Crystal & Space group & System & Functional & Remark & Result \\
\hline
NTi3Zn2 & P4132, cubic & (001) surface plane, 8.4 Å film & r2SCAN meta-GGA & - & surface energy 2.3 J/m2 \\
PbSSeSn & R-3m, rhombohedral & (10-10) surface plane, 3.6 Å film & rMS-RPBEl & - & electron affinity (EA) 3.7 eV \\
Li2Ga2Se3S & C2 & - & PET-MAD-S 1.6+D3(BJ) (machine-learned potential) & - & heat of formation -1.1 eV atom⁻¹ \\
Co3Ni4Pd & R3m, rhombohedral & Cu_{Ni} (site 2 of 4), 6.25% Cu & SOGGA & - & density of states within about 0.4 eV of the Fermi energy 1.243 states/eV per atom; spin polarization near the Fermi level -62.69 %; M_tot per cell 30.39 Bohr magnetons; maximum atom-resolved spin moment 1.795 Bohr magnetons \\
F3InV & C2/m, monoclinic & (010) surface plane, 8.0 Å film & HSEsol & - & computed bandgap 0.2 eV \\
Pd5Sn & R32, rhombohedral & (10-10) surface plane, 6.9 Å film & DFT (PBEsol) & doubtful & density of states within about 0.2 eV of the Fermi energy 1.102 states/eV per atom \\
GdRhSi & Pnma, orthorhombic & (110) surface plane, 3.7 Å film & optPBE-vdW & - & density of states within about 0.2 eV of the Fermi energy 0.876 states/eV per atom; spin polarization near the Fermi level -31.75 %; maximum atom-resolved spin moment 6.756 Bohr magnetons \\
ordered W0.5Mo0.5STe & P2/m, monoclinic & free-standing 2D crystal, 3 layers & rVV10 & doubtful & electron affinity (EA) 3.6 eV \\
TlNO2 & P3121 & - & MACE-MPA-0 (machine-learned potential) & - & volume 18 Å³/atom \\
GeHfO3 & R3m & - & HSE06 hybrid DFT & - & computed largest energy gap near the Fermi level 4.752 eV; computed ε(lowest unoccupied) − ε(highest occupied) 4.752 eV \\
L10 AuCu & P4/mmm & (101) surface, 6.6 Å film & HSE06 hybrid DFT & - & computed bandgap 0.0 eV \\
SrAg2BiF8 & P-1 & neutral F vacancy (next to 1 Ag), 36-atom cell & r2SCAN meta-GGA & - & density of states within about 0.4 eV of the Fermi energy 0.500 states/eV per atom \\
In3Pd2Sc3 & P-62m, hexagonal & (10-10) surface plane, 6.4 Å film & PBEsol+DMFT & - & maximum dynamically screened moment of a d shell in the paramagnetic state 0.017 Bohr magnetons; largest equal-time local magnetic moment of any d shell 0.731 Bohr magnetons; quasiparticle mass renormalization 1.002 \\
Al4Co3FeMn4 & I4mm, tetragonal & - & N12 & - & magnetic moment 0.5 μB/atom \\
strontium trisulfide & Aea2, orthorhombic & - & SevenNet-0 (machine-learned potential) & doubtful: it relaxed to a cell whose proportions differ from the given one's by over 8% & heat of formation -1.0 eV atom⁻¹ \\
AgPrSb2 & P4/nmm, tetragonal & (101) surface plane, 4.0 Å film & DFT (PBEsol) & doubtful & density of states within about 0.2 eV of the Fermi energy 2.160 states/eV per atom \\